First-principles data

Compound, Space group, Functional, Result
CrGaAl, No. 131, r²SCAN, resistivity times mean free path along worst axis 29.3 ×10⁻¹⁶ Ω m²
TiVB3, No. 63, r²SCAN, resistivity times mean free path along worst axis 29.3 ×10⁻¹⁶ Ω m²
ScTiGe, No. 139, r²SCAN, resistivity times mean free path along worst axis 32.4 ×10⁻¹⁶ Ω m²; spin polarisation of current 50 %
Mg5InSn6, No. 71, r²SCAN, resistivity times mean free path along worst axis 15.3 ×10⁻¹⁶ Ω m²
Ba4Pd3Pt, No. 25, r²SCAN, resistivity times mean free path along worst axis 183 ×10⁻¹⁶ Ω m²
ScGaAl2, No. 123, r²SCAN, resistivity times mean free path along worst axis 13.7 ×10⁻¹⁶ Ω m²
SrMgZn2, No. 62, r²SCAN, resistivity times mean free path along worst axis 24.4 ×10⁻¹⁶ Ω m²
La5Bi4As, No. 139, r2SCAN+rVV10, resistivity times mean free path along worst axis 258 ×10⁻¹⁶ Ω m²
YZn2, No. 74, r²SCAN, resistivity times mean free path along worst axis 18.2 ×10⁻¹⁶ Ω m²
Y4Mg3Ni, No. 123, r²SCAN, resistivity times mean free path along worst axis 17.6 ×10⁻¹⁶ Ω m²; spin polarisation of current -5 %
MgPd14In, No. 123, r²SCAN, resistivity times mean free path along worst axis 11.8 ×10⁻¹⁶ Ω m²
CuZn2SnSe4, No. 121, r2SCAN+rVV10, resistivity times mean free path along worst axis 127 ×10⁻¹⁶ Ω m²